{"compound": "diamond cubic Si", "space_group": "Fd-3m", "system": "interstitial Ru, charge -1, spin 1/2, about D2d symmetry, nucleus: Ru with 10 Si at 2.44 to 2.73 Å, part of the defect and with the most spin", "method": "DD-PBE0 on HSE06 geometries", "remark": "transition-metal guests' couplings missed their lab check; the orbital term is left out, and may be large", "one third of the trace of the ¹⁰¹Ru hyperfine tensor [MHz]": 41.6, "b(¹⁰¹Ru) [A∥ = a + 2b] [MHz]": 14.6}
{"compound": "low-density amorphous InGaZnO4 (4.75 g/cm³)", "system": "In atom (with a share of the trapped electrons; neighbours O at 2.21, 2.31 and 2.37 Å; nearest metal In at 3.52 Å; 2.91 Å from the defect) at interstitial H (charge -1; as a hydroxyl; nearest metals Ga at 2.4 Å, Zn at 2.7 Å, In at 2.7 Å, In at 2.9 Å and Ga at 2.9 Å)", "method": "r2SCAN ΔSCF", "remark": "not checked against measurements; a learned potential made the glass; it may ionize in a larger cell; metals trap two of the electrons, and in HSE06 such forms are almost never as stable as charge +1; without the cell's charged background, about 0.2 eV higher per unit of positive charge", "In 3d binding energy relative to the average for indium in the defect-free film [eV]": -1.17}
{"compound": "tetragonal Re2Al", "space_group": "I4/mmm, no. 139", "system": "random distribution of Re on the Al sublattice, 6.2 per 100 lattice sites, or 19% of the Al sites", "method": "GGA-PBEsol", "typical spacing from one aluminum atom to the closest other aluminum atom [Å]": 2.94, "typical shortest Al–Re distance for each Al atom [Å]": 2.62, "typical spacing from one rhenium atom to the closest other rhenium atom [Å]": 2.62}
{"compound": "the reaction Ir(CH2CHCH2)2* → Ir(CH2CHCH2)(CH2CHCH)* + H* on Ir(211)", "method": "harmonic transition-state theory on rev-vdW-DF2", "remark": "this method missed its lab check on barriers", "log10 k_fwd (s⁻¹) at 200 °C": 9.6, "log10 k_fwd (s⁻¹) at 300 °C": 10.2, "log10 k_fwd (s⁻¹) at 400 °C": 10.6, "log₁₀(k_−1/s⁻¹), reverse step, per site with θ = 1 for each reacting adsorbate, T = 300 °C": 6.1}